Computed values

cyclo[C(CH2CH3)CH2CH2CHCH] adsorbed on Ni-terminated δ-Ni2Si(100) (axes b < a < c) by rev-vdW-DF2 → nearest surface Ni distance from adsorbate C 2.00 Å, r_max(C–C), adsorbate-internal bonds 1.54 Å
CHNH on Ni(111) by rev-vdW-DF2 → nearest surface Ni distance from adsorbate C 1.86 Å, nearest surface Ni distance from adsorbate N 1.91 Å, intra-adsorbate C–H bond length 1.10 Å, intra-adsorbate C–N bond length 1.35 Å, intra-adsorbate N–H bond length 1.03 Å
cyclo[CCCHCHCH] adsorbed on Al/Ni-terminated NiAl(110) by rev-vdW-DF2 → nearest surface Ni distance from adsorbate C 1.99 Å, nearest surface Al distance from adsorbate C 2.04 Å, r_max(C–C), adsorbate-internal bonds 1.53 Å, intra-adsorbate C–H bond length 1.09 Å